First-principles data

| Formula | Case | Functional | Remark | E_act vs. separately adsorbed reactants [eV] |
|---|---|---|---|---|
| reaction W((CH3)3CN)2* + O* → W(CH3C(CH2)(CH3)N)((CH3)3CN)* + OH* on W(110) | - | RPBE//rev-vdW-DF2 | - | 2.27 |
| conversion of adsorbed CH3C(O)CHCHCHC and adsorbed oxygen into adsorbed CH2C(O)CHCHCHC and adsorbed OH on Rh(211) | - | r²SCAN+rVV10//rev-vdW-DF2 | the same calculation in rev-vdW-DF2 missed its lab check; the barrier may be too low, as DFT didn't follow the whole path; the slab's lower magnetic state isn't used | 1.30 |
| conversion of adsorbed CCH2CH2CHCCH2CHC and adsorbed oxygen into adsorbed CCH2CH2CCCH2CHC and adsorbed OH on Ir(211) | - | RPBE//rev-vdW-DF2 | - | 1.53 |
| conversion of adsorbed CH3C(CH2)N and adsorbed oxygen into adsorbed CH3C(CH)N and adsorbed OH on Mo(111) | - | optB88-vdW//rev-vdW-DF2 | the same calculation in rev-vdW-DF2 missed its lab check | 0.88 |
| conversion of adsorbed NH3 and adsorbed oxygen into adsorbed NH2 and adsorbed OH on Ru(10-15) | - | r²SCAN+rVV10//rev-vdW-DF2 | the same calculation in rev-vdW-DF2 missed its lab check | 1.07 |
| conversion of adsorbed CH3CH(CH3)NCHCNC(CH3)CH3 and adsorbed oxygen into adsorbed CH3CH(CH3)NCHCNC(CH2)CH3 and adsorbed OH on Ni(111) | - | r²SCAN+rVV10//rev-vdW-DF2 | the same calculation in rev-vdW-DF2 missed its lab check; its magnetic state may differ from rev-vdW-DF2's | 0.76 |
| conversion of NH3* + Cl* into NH2* + HCl* on the Si-terminated PtSi(011) slab (bulk cell with b < a < c) | - | optB88-vdW//rev-vdW-DF2 | the same calculation in rev-vdW-DF2 missed its lab check | 1.30 |
| conversion of Si2H6* + F* into SiH3SiH2* + HF* on the Si-terminated IrSi(011) slab (bulk cell with b < a < c) | - | optB88-vdW//rev-vdW-DF2 | the same calculation in rev-vdW-DF2 missed its lab check; the path may rise further; only an estimate, as no saddle converged | 0.31 |
| *NiCl2 + *SiI3 → *NiCl + *SiClI3 on Si-terminated NiSi2(111) | - | optB88-vdW//rev-vdW-DF2 | the same calculation in rev-vdW-DF2 missed its lab check; only an estimate, as no saddle converged; the top lies below the separated reactants or products | 0.24 |
| the reaction Al(C2H5)3* + CuCl* → Al(C2H5)3Cl* + Cu* on Al-terminated θ-CuAl2(001) | - | r²SCAN+rVV10//rev-vdW-DF2 | the same calculation in rev-vdW-DF2 missed its lab check; further bonds break past the saddle | 0.59 |
| reaction MoCl5* + H* → MoCl4* + HCl* on Si-terminated tetragonal MoSi2(112) precovered with 7.3 H per nm² | cell cross-section 1.24 nm^2 | r²SCAN+rVV10//rev-vdW-DF2 | the same calculation in rev-vdW-DF2 missed its lab check on clean surfaces' barriers; the layer rearranges into a higher form than its reference, and a lower one may exist; it may split as it lands; the surface itself rearranges; the barrier may be too low, as DFT didn't follow the whole path; DFT didn't follow the whole path | 2.48 |
| reaction MoCp2(NH)* + H* → MoCp(NH)* + CpH* on Mo/N-terminated β-Mo2N(001) | - | rev-vdW-DF2 | this method missed its lab check; the program warned about an electronic state; a lower path, on which other bonds change too, may exist | 1.40 |
| Langmuir–Hinshelwood reaction between Al(N(CH3)2)2* and TiF4* giving Al(N(CH3)2)2F* and TiF3* on an Al-terminated γ-TiAl(110) slab | - | r²SCAN+rVV10//rev-vdW-DF2 | the same calculation in rev-vdW-DF2 missed its lab check; the slab's lower magnetic state isn't used | 0.48 |
| the reaction TaCl5* + AlCl2* → TaCl4* + AlCl3* on Al-terminated Al3Ta(110) | - | r²SCAN+rVV10//rev-vdW-DF2 | the same calculation in rev-vdW-DF2 missed its lab check | 0.03 |
| the reaction SiF* + H* → HF* + Si* on Si/Ti-terminated C54-TiSi2(131) (axes a < b < c) | - | r²SCAN+rVV10//rev-vdW-DF2 | the same calculation in rev-vdW-DF2 missed its lab check; only an estimate, as no saddle converged | 0.74 |